Simulation summary

transition-state theory on r2SCAN+rVV10 gives one Kr atom in compacted SiO2 glass (at one cell's limiting aperture, a ring window of 9 Si and 9 O atoms, centered 1.43 Å from the closest atom of the undeformed glass, nearest contact Kr–O 2.59 Å) (remark: not checked against measurements; the glass is a bond-switching model; uncertain by an order of magnitude or more; a real film may be far more permeable) a common logarithm of that cell's permeation coefficient in mol/(m s Pa) for a dilute gas at 25 °C of -81.1, a common logarithm of that cell's permeation coefficient in mol/(m s Pa) for a dilute gas at 200 °C of -56.4, a common logarithm of that cell's permeation coefficient in mol/(m s Pa) for a dilute gas at 400 °C of -43.9 and a common logarithm of that cell's permeation coefficient in mol/(m s Pa) for a dilute gas at 900 °C of -31.2.
r2SCAN+rVV10 predicts that a 5-layer stack of MoS2 in AbA BcB CbC BcB CaC stacking (sites lettered from the bottom, anions in capitals) (remark: not checked against measurements) has a mean electrostatic potential at the atomic positions in layer 2 referenced to that in layer 1 (bottom layer counted first) of -47.4 mV, an areal density of electrons transferred upward from layer 1 to layer 2 of 1.70 ×10¹² cm⁻², a mean electrostatic potential at the atomic positions in layer 3 referenced to that in layer 2 (bottom layer counted first) of -0.9 mV, an areal density of electrons transferred upward from layer 2 to layer 3 of -0.02 ×10¹² cm⁻², a mean electrostatic potential at the atomic positions in layer 4 referenced to that in layer 3 (bottom layer counted first) of 0.0 mV and an areal density of electrons transferred upward from layer 3 to layer 4 of -0.03 ×10¹² cm⁻².
LAK on r2SCAN geometries predicts that a Zn atom (bonded to 4 O; to 5 O without the defect; 2.35 Å from the defect) at an O vacancy holding one H (charge +1; as H on metal; the missing O was bonded to 3 Ga and 1 Zn; nearest metals Ga at 1.8 Å, Ga at 2.2 Å, Ga at 2.3 Å, Zn at 2.3 Å and Ga at 2.9 Å) in amorphous In-Ga-Zn oxide (In:Ga:Zn = 1:3:2) (remark: such values missed their lab check; a learned potential made the glass) has a ⁶⁷Zn NQCC (C_Q) of 20.7 MHz.
PBE0-D3(BJ)/SMD//B3LYP-D4 predicts that F⁻-mediated splitting of SiH(GeH3)(OH)-GeH3 (SiGe model cluster) at its Si–Ge bond under aqueous conditions (extra explicit waters: 3, etchant: 1 M, mechanism: associative) (remark: this method missed its lab check; the change with temperature is unreliable; ωB97M-V's barriers for Ge and SiGe are far above those from measured etch rates) has a log10 of the reaction rate per bond in 1/s from the Eyring equation at 80 °C with 1 M etchant of 4.9.
r2SCAN+rVV10 gives a pseudomorphic Nb film on Ir(110) (film thickness 1 ML) a vacuum level relative to the Fermi level of 3.90 eV, a shortest distance between the first layer and substrate Ir atoms of 2.69 Å, a q_Bader per atom (first layer) of 0.94 e, an absolute value of the Hirshfeld-projected spin moment per atom, top layer of 0.73 Bohr magnetons and an E_d − E_F of the surface layer of 0.34 eV.
HSE gives an N(Si)2 dangling-bond defect near the interfaces of Si3N4 with the polar faces of Al0.25Ga0.75N (1.8 Å into the amorphous Si3N4 from interface 2, the N face, (000-1), of Al0.25Ga0.75N against Si3N4, total charge 0, reaction: among the atoms of N• + H2, a step that breaks N-H and N-H and forms N-Si, N-H and Si-H) (remark: one path at one site in one model; a more direct path may be much lower; the dangling bond's spin starts on another atom; more than one step, with one saddle converged; not checked against measurements) an E_TS relative to neutral DB + H2(g) of 0.02 eV.
r²SCAN gives an O atom (bonded to 1 Ga and 3 Zn; 2.95 Å from the defect) at interstitial H (charge -1; as H on metal; nearest metals Zn at 1.6 Å, Zn at 1.9 Å, Ga at 2.2 Å, Ga at 3.0 Å and Ga at 3.1 Å) in amorphous gallium zinc oxide with an atomic Ga:Zn ratio of 1:1 (remark: such values missed their lab check; a learned potential made the glass; usually not the lowest form at this charge) an electric quadrupole coupling constant C_Q of the O-17 nucleus of -3.69 MHz and a quadrupolar asymmetry parameter η_Q of 0.72.
B3LYP-D4/C-PCM gives the second transition state in the aqueous cleavage of the Si-H bond of SiHF2-H by OH⁻ (3 further explicit waters, etchant at 1 mol/L, associative path; at this point: Si-H breaks) a Si(central)–H(leaving) bond length of 2.670 Å and an abs(ν_imag) of 270 cm^-1.
HSE predicts that Os on Si's site in 4H-SiC (P63mc) (in its lowest form at each charge) (remark: not checked against measurements) has a (−/0) charge transition level above the VBM of 2.77 eV, a pressure coefficient of ε(0/-1) − E_V of 4 meV/GPa and a shift per unit pressure of the (0/-1) trap depth measured from the conduction band edge, E_C − E_T of -2 meV/GPa.
r2SCAN+rVV10 predicts that B2H6 adsorbed on Si(110), with one H on each top Si atom (coverage 0.80 per nm², intact) has an energy cost of deforming the surface to its adsorbed geometry of 0.00 eV, a molecular deformation energy on adsorption of 0.00 eV, an interaction energy of adsorbate and substrate frozen in their adsorbed geometries of -0.18 eV and a change in nonlocal dispersion energy on adsorption of -0.13 eV.
ωB97M-V//ωB97X-D3(BJ) gives the dipolar dissociation (DD) channel e⁻ + SnFCl → F⁻ + [SnCl]⁺ + e⁻ (gas phase) (remark: not checked against measurements) a thermodynamic threshold energy at 0 K of 8.89 eV.
HSE predicts that interstitial Mg in HfO2 (Pca21) (with the pure elements as reservoirs) (remark: a lower state may be missing; not checked against measurements) has a ΔH_f (E_F = E_VBM + E_g/2) of 1.05 eV, a stable charge state q at midgap E_F of 2 e, an energy of formation for net charge +2 with the electron chemical potential at the VBM of -5.02 eV and an energy of formation for net charge 0 with the electron chemical potential at the VBM of 4.99 eV.